{"formula": "a-In–Ga–Zn–O with cation ratio In:Ga:Zn = 3:2:1", "case": "O atom (bonded to 1 In, 1 Ga and 1 Zn; 2.72 Å from the defect) at an O vacancy holding one H (charge -1; as H on metal; the missing O was bonded to 2 In and 1 Zn; nearest metals In at 2.0 Å, Zn at 2.3 Å, In at 2.5 Å, Ga at 2.8 Å and Ga at 3.4 Å)", "xc": "HSE06 on r2SCAN geometries", "remark": "such values missed their lab check; a learned potential made the glass; it may ionize in a larger cell; metals trap two of the electrons, and in HSE06 such forms are almost never as stable as charge +1", "quadrupole coupling C_Q of ¹⁷O [MHz]": 4.73}